Simulation summary

Formula & Space group & Method & Density of states at the Fermi level [per eV per atom] \\
\hline
TaSbS4 & P2/m & r2SCAN+rVV10 & 0.15 \\
hexagonal Zr$_{4}$ZnAlN$_{2}$ & P$\bar{6}$m2 & DFT-r2SCAN & 0.34 \\
tetragonal CoRuP & P4/nmm & DFT-r2SCAN & 0.29 \\
YCoIn4 & Cmcm & DFT-r2SCAN & 0.36 \\
tetragonal NbPdAu & I4mm & DFT-r2SCAN & 0.72 \\
ScTi3Pd12 & P4/mmm & DFT-r2SCAN & 0.11 \\
tetragonal Ti$_{4}$FeGe$_{3}$ & I4/mcm & DFT-r2SCAN & 0.59 \\
monoclinic Fe$_{3}$Co$_{2}$Ir$_{4}$ & C2/m & DFT-r2SCAN & 0.69 \\
cubic TaCoNiGa & F$\bar{4}$3m & DFT-r2SCAN & 0.44 \\
monoclinic CaPdAl$_{3}$ & P2$_{1}$/m & DFT-r2SCAN & 0.43 \\
SrNb2F11 & Ibam & DFT-r2SCAN & 0.087 \\
Ba2Ni3Si5 & Ibam & DFT-r2SCAN & 0.40 \\
hexagonal Ba$_{5}$Ga$_{5}$Pb & P$\bar{6}$m2 & DFT-r2SCAN & 0.35 \\
tetragonal Ni$_{4}$Rh$_{3}$ & I4/mmm & DFT-r2SCAN & 0.99 \\
tetragonal LaAuZnAl$_{2}$ & I$\bar{4}$m2 & DFT-r2SCAN & 0.36 \\
cubic Re$_{2}$Co$_{21}$B$_{6}$ & Fm$\bar{3}$m & DFT-r2SCAN & 0.95 \\
orthorhombic Ba$_{2}$AuIn$_{5}$ & Cmcm & DFT-r2SCAN & 0.37 \\
tetragonal Ti$_{2}$AgAu & P4mm & DFT-r2SCAN & 0.50 \\
monoclinic Pd$_{2}$Ag$_{4}$Au$_{5}$ & C2/m & DFT-r2SCAN & 0.29 \\
tetragonal ScCoRu$_{2}$C & P4/mmm & DFT-r2SCAN & 0.40 \\
orthorhombic HfMoMn & Imma & DFT-r2SCAN & 0.61 \\
monoclinic AlTa$_{6}$C$_{3}$S$_{6}$ & C2/m & DFT-r2SCAN & 0.25 \\
cubic ordered Ba$_{0.5}$Sr$_{0.5}$Mg$_{0.5}$Zn$_{0.5}$ & F$\bar{4}$3m & DFT-r2SCAN & 0.80 \\
hexagonal SrAuZn & P$\bar{6}$m2 & DFT-r2SCAN & 0.51 \\
cubic FeIr$_{3}$ & Pm$\bar{3}$m & DFT-r2SCAN & 0.93 \\
orthorhombic BaAuZn$_{2}$Al & Imm2 & DFT-r2SCAN & 0.53 \\
orthorhombic Ir$_{2}$CuZn$_{3}$ & Cmmm & DFT-r2SCAN & 0.16 \\
orthorhombic Ba$_{2}$AgZn$_{3}$ & Fmmm & DFT-r2SCAN & 0.62 \\
monoclinic Sc$_{3}$Mg$_{7}$ & C2/m & DFT-r2SCAN & 0.70 \\
FeIr5Al6 & Cmmm & DFT-r2SCAN & 0.11 \\
HoPdZn & P-62m & DFT-r2SCAN & 0.68 \\
cubic BaAg$_{4}$In & F$\bar{4}$3m & DFT-r2SCAN & 0.44 \\